First-principles data

compound & symmetry & system & method & result \\
\hline
LaTlSeTe & P6̄m2 & - & vdW-DF-C09 & V/N 33.9 Å³/atom \\
Gd₆CoTe₂ (gadolinium cobalt telluride) & P6̄2m & uniaxial strain ε = -3% along [0001] & MACE-MPA-0 (machine-learned potential) & strain energy per atom 5.792 meV atom⁻¹; axial stress under uniaxial loading (tensile positive) -2.321 GPa \\
CsCuO & I4/mmm & - & PET-OMAD-S (machine-learned potential) & bulk modulus K 27 GPa \\
Mo2TiSe3Te3 & P3m1 & on the lattice of Zr2TiSe3Te3 & rev-vdW-DF2 & reflectance at 589 nm 35.08 %; refractive index at 589 nm 2.683; refractive index at 193 nm 1.570; Im(ñ) at 193 nm 1.588 \\